Calculated properties

At the HISS level, a nearest-neighbor Zn<sub>Ga</sub>–V<sub>As</sub> pair in gallium arsenide (total magnetic moment 1 μB for q = +1 and 0 μB for q = 0, metastable configuration at q = 0) (remark: one charge is never the lowest (negative U); one vibration describes it poorly; such barriers missed their lab check, and real ones can be far lower) shows a classical capture barrier from the configuration-coordinate curves (hole capture at charge 0) of 0.09 eV. At the rev-vdW-DF2//r²SCAN+rVV10 level, the reaction H2O(g) → O(surface) + H2(g) on initially clean InP(110) after adsorption of 12.2 O atoms per nm² (simulation cell with a 1.47 nm² cross-section parallel to the surface) (remark: r2SCAN+rVV10 missed its lab check on metals; a rebuilt layer, which a real surface needn't reach) shows a mean reaction energy (from zero up to this coverage) of -0.55 eV. According to r²SCAN+rVV10, a tetragonal P4mm BaTiO<sub>3</sub>(001) slab between two VN(001) contacts held at the same potential (16 cation planes thick, ending in TiO2 below and BaO above, rock-salt VN strained to fit the film, abrupt single-domain model, polarized away from the top interface, planes counted from the interface that the polarization points away from) (remark: not checked against measurements) has a density of states at the Fermi level in cation plane 7 of 0.0036 per eV per cation, a density of states at the Fermi level in cation plane 8 of 0.25 per eV per cation, a density of states at the Fermi level in cation plane 9 of 0.0031 per eV per cation, a density of states at the Fermi level in cation plane 10 of 0.25 per eV per cation, a density of states at the Fermi level in cation plane 11 of 0.0036 per eV per cation and a density of states at the Fermi level in cation plane 12 of 0.33 per eV per cation. According to rev-vdW-DF2, the band of the bend of OH bonded to Si (mixed with the Si-O stretch of OH bonded to Si; one mode per cell) at the reacting site after the step H2O(g) → OH* + H* (at the two atoms of one dimer (bare Si and bare Si)) on clean, 2×1-reconstructed (001) face of silicon (cell covering 2.4 square nanometres) (remark: not checked against measurements; the product may have lower forms) has an infrared intensity (per cell, field normal to the surface) of 72 km/mol. At the HSE06 ΔSCF level, an In atom (bonded to 5 O at 2.07 to 2.19 Å; 2.7 Å from the defect's centre; 6.1 Å into the amorphous InGaZnO4 from the interface) at an O vacancy with added 2 H (charge +4; 6.3 Å into the amorphous InGaZnO4 from the interface) in a stack of amorphous Al<sub>2</sub>O<sub>3</sub> film on amorphous InGaZnO<sub>4</sub> (remark: atoms' shifts narrowly missed their lab check; one small model of the interface; includes a wider rearrangement of the stack; an unsure alignment; the passivant doesn't stay bonded at the defect) shows a core-level In 3d binding-energy shift (relative to the mean line inside the amorphous InGaZnO4 without the defect) of 0.79 eV. At the rev-vdW-DF2 level, an ordered monolayer of the thiol C6H5F9S (R-SH → RS* + ½ H2, R = 1H,1H,2H,2H-perfluorohexyl) on bare Pt(111) (2.5 molecules per nm², 1 per cell) (remark: not checked against measurements) shows a reaction energy per molecule (from the uncoated surface and the gas, negative if favourable) of -2.11 eV, a reaction energy per area (from the uncoated surface and the gas, negative if favourable) of -5.3 eV/nm² and a work function of the uncoated surface of 5.99 eV. According to r²SCAN+rVV10, a germanium dangling bond with three silicon neighbors near the interface between SiO<sub>2</sub> and relaxed Si<sub>0.75</sub>Ge<sub>0.25</sub>(001) (0.5 Å into the Si0.75Ge0.25 from interface 2, total charge 0, reaction: Ge• + H2O → Ge-OH + H) (remark: one path at one site in one model; the released atom ends up bonded, not free; not checked against measurements) has a reverse barrier of 0.67 eV. At the DD-r²SCAN level, F on N's site next to Fe on Ga's site in wurtzite GaN in P63mc (in its lowest form at each charge) (remark: not checked against measurements) shows a transition level above valence band (+2/+1) of 1.36 eV, a pressure coefficient of the transition level's height above the valence band (+2/+1) of 3 meV/GPa and a pressure coefficient of the transition level's depth below the conduction band (+2/+1) of 35 meV/GPa. According to optB88-vdW//rev-vdW-DF2, the reaction Rh(CH<sub>2</sub>CHCH<sub>2</sub>)(CO)<sub>2</sub>* → Rh(CO)<sub>2</sub>* + CH<sub>2</sub>CHCH<sub>2</sub>* on the Al/Rh termination of RhAl(110) precovered by CH<sub>3</sub>CH(CH<sub>2</sub>)CH<sub>3</sub> at 2.0 per nm² (1.01 nm² of surface per periodic cell) (remark: the same calculation in rev-vdW-DF2 missed its lab check on clean surfaces' barriers; the layer rearranges into a higher form than its reference, and a lower one may exist) has an activation barrier from the adsorbed reactant of 0.52 eV, an energy of the transition state relative to the gas-phase reactant of -2.58 eV and an energy of the transition state less that on the clean surface, both relative to the gas of -0.20 eV. According to r2SCAN meta-GGA, an O atom (bonded to 1 In and 2 Ga; 2.72 Å from the defect) at an O vacancy (charge 0; the missing O was bonded to 1 In and 2 Ga; nearest metals Ga at 1.6 Å, Ga at 2.1 Å, In at 2.2 Å, Ga at 3.0 Å and Ga at 3.3 Å) in amorphous indium gallium oxide with an atomic In:Ga ratio of 1:5 (remark: not checked against measurements; a learned potential made the glass; with the core hole its sign may differ) has an initial-state O 1s binding-energy shift (relative to its element's mean in the defect-free film) of -0.23 eV and an initial-state O 1s binding-energy shift (relative to the same atom without the defect) of 0.33 eV. According to LC-ωPBE-D3(BJ)/SMD//B3LYP-D4, the aqueous oxidation of the Ge-Si bond of Ge(SiH3)(OH)2-SiH3 (a cluster model of SiGe) by H2O2 with H3O⁺ (3 further explicit waters, etchant at 1 mol/L, its parts already together, multistep oxidation) (remark: this method missed its lab check) has a Gibbs energy of the third transition state relative to the separated reactants (2 Ge-O bonds form, O-O breaks and 2 H transfers, 25 °C) of 97.4 kJ/mol. At the r²SCAN+rVV10 level, a shorted capacitor of polar (Pca21) Hf0.5Zr0.5O2 (001) between Ti-ended TiN(111) electrodes (8 cation planes thick, ordered alloy, rock-salt TiN strained to fit the film, abrupt single-domain model, polarization counted from cubic fluorite, with La in place of all the outermost cations and 1/2 O removed for each outermost cation at its top interface, polarized toward the top interface, planes counted from the interface that the polarization points away from) (remark: not checked against measurements) shows a mean cation Bader charge in cation plane 1 of 2.21 e, a mean cation Bader charge in cation plane 2 of 2.67 e, a mean cation Bader charge in cation plane 3 of 2.67 e, a mean cation Bader charge in cation plane 4 of 2.67 e, a mean cation Bader charge in cation plane 5 of 2.67 e and a mean cation Bader charge in cation plane 6 of 2.67 e. At the PBEsol ΔSCF on r²SCAN+rVV10 geometries level, a C atom (in C8H20N2Si; bonded to 2 H, N and C; C-N 1.50 Å, C-C 1.52 Å; one of 2 alike) of reacted SiH2(NEt2)2 (split into C8H20N2Si (on O and Ru) and 2 × H (on Ru)) on 0.25 ML O(hcp)/Ru(0001)-(2×2) (at a coverage of 0.57/nm²) (remark: its lab check passed, but had no case like this; other products may be lower) shows a core-level C 1s binding energy (from the Fermi level, calibrated to one measured line) of 285.38 eV. At the r²SCAN with half a core hole level, an O atom (neighbours Ga at 1.91 Å (which has 5 O), Zn at 2.01 Å (5 O), Zn at 2.06 Å (4 O), Zn at 2.07 Å (4 O); 2.72 Å from the defect) at an O vacancy (charge 0; the missing O was bonded to 2 Ga and 1 Zn; nearest metals Ga at 1.5 Å, Ga at 1.6 Å, Zn at 2.3 Å, Zn at 3.3 Å and Ga at 3.6 Å) in amorphous gallium zinc oxide with an atomic Ga:Zn ratio of 1:1 (remark: such values missed their lab check; a learned potential made the glass) shows a shift of the onset of the O K-edge absorption (relative to the same atom without the defect) of -0.71 eV and a shift of the centroid of the O K-edge absorption (relative to the same atom without the defect) of -0.19 eV. According to HSE06 hybrid DFT, a nearest-neighbor Hf<sub>Si</sub>–F<sub>i</sub> pair in α-quartz silica (total magnetic moment 0 μB for q = +1 and 1 μB for q = 0, metastable configuration at q = +1) (remark: the same atoms are lower as another defect; such values missed their lab check) has a relaxation energy (charge 0, from the geometry of charge +1) of 4.64 eV. At the ωB97M-V without VV10//ωB97X-D3(BJ) level, gaseous PdF(hfac) (name: fluoro(hexafluoroacetylacetonato)palladium) (remark: not checked against measurements) shows a mean static electronic polarizability of 15.8 Å³.